Simulation summary

## gaseous MgCl(OSiMe3), name: chloro(trimethylsiloxo)magnesium
G0W0@ωB97X-D3(BJ)//ωB97X-D3(BJ) results
remark: not checked against measurements
EB of occupied level 8 (numbered from the HOMO, degenerate levels grouped): 14.3 eV
EB of occupied level 9 (numbered from the HOMO, degenerate levels grouped): 16.1 eV
EB of occupied level 10 (numbered from the HOMO, degenerate levels grouped): 21.9 eV
EB of occupied level 11 (numbered from the HOMO, degenerate levels grouped): 22.7 eV
EB of occupied level 12 (numbered from the HOMO, degenerate levels grouped): 24.2 eV
EB of occupied level 13 (numbered from the HOMO, degenerate levels grouped): 28.7 eV

## gaseous BH(NH2)2, name: diaminoborane
G0W0@ωB97X-D3(BJ)//ωB97X-D3(BJ) results
remark: not checked against measurements
EB of occupied level 8 (numbered from the HOMO, degenerate levels grouped): 26.7 eV
EB of occupied level 9 (numbered from the HOMO, degenerate levels grouped): 27.4 eV

## gaseous GaMe2(CH2tBu), name: dimethyl(neopentyl)gallium
G0W0@ωB97X-D3(BJ)//ωB97X-D3(BJ) results
remark: not checked against measurements
EB of occupied level 8 (numbered from the HOMO, degenerate levels grouped): 14.0 eV
EB of occupied level 9 (numbered from the HOMO, degenerate levels grouped): 15.3 eV
EB of occupied level 10 (numbered from the HOMO, degenerate levels grouped): 17.7 eV
EB of occupied level 11 (numbered from the HOMO, degenerate levels grouped): 21.4 eV
EB of occupied level 12 (numbered from the HOMO, degenerate levels grouped): 21.9 eV
EB of occupied level 13 (numbered from the HOMO, degenerate levels grouped): 22.2 eV

## gaseous TeH(NEtMe), name: (ethylmethylamido)hydridotellurium
G0W0@ωB97X-D3(BJ)//ωB97X-D3(BJ) results
remark: not checked against measurements
EB of occupied level 8 (numbered from the HOMO, degenerate levels grouped): 14.7 eV
EB of occupied level 9 (numbered from the HOMO, degenerate levels grouped): 15.2 eV
EB of occupied level 10 (numbered from the HOMO, degenerate levels grouped): 15.7 eV
EB of occupied level 11 (numbered from the HOMO, degenerate levels grouped): 16.0 eV
EB of occupied level 12 (numbered from the HOMO, degenerate levels grouped): 18.7 eV
EB of occupied level 13 (numbered from the HOMO, degenerate levels grouped): 20.7 eV

## gaseous GaBr3(thf), name: tribromo(tetrahydrofuran)gallium
G0W0@ωB97X-D3(BJ)//ωB97X-D3(BJ) results
remark: not checked against measurements
EB of occupied level 8 (numbered from the HOMO, degenerate levels grouped): 13.3 eV
EB of occupied level 9 (numbered from the HOMO, degenerate levels grouped): 13.4 eV
EB of occupied level 10 (numbered from the HOMO, degenerate levels grouped): 13.8 eV
EB of occupied level 11 (numbered from the HOMO, degenerate levels grouped): 15.0 eV
EB of occupied level 12 (numbered from the HOMO, degenerate levels grouped): 15.5 eV
EB of occupied level 13 (numbered from the HOMO, degenerate levels grouped): 16.2 eV

## gaseous [ZnCl2]2, name: zinc dichloride dimer
G0W0@ωB97X-D3(BJ)//ωB97X-D3(BJ) results
remark: not checked against measurements
EB of occupied level 8 (numbered from the HOMO, degenerate levels grouped): 15.0 eV
EB of occupied level 9 (numbered from the HOMO, degenerate levels grouped): 15.2 eV
EB of occupied level 10 (numbered from the HOMO, degenerate levels grouped): 18.8 eV
EB of occupied level 11 (numbered from the HOMO, degenerate levels grouped): 24.7 eV
EB of occupied level 12 (numbered from the HOMO, degenerate levels grouped): 25.9 eV
EB of occupied level 13 (numbered from the HOMO, degenerate levels grouped): 26.3 eV

## gaseous GaMe2(NH2), name: amidodimethylgallium
G0W0@ωB97X-D3(BJ)//ωB97X-D3(BJ) results
remark: not checked against measurements
EB of occupied level 8 (numbered from the HOMO, degenerate levels grouped): 21.9 eV
EB of occupied level 9 (numbered from the HOMO, degenerate levels grouped): 24.8 eV
EB of occupied level 10 (numbered from the HOMO, degenerate levels grouped): 25.4 eV
EB of occupied level 11 (numbered from the HOMO, degenerate levels grouped): 26.3 eV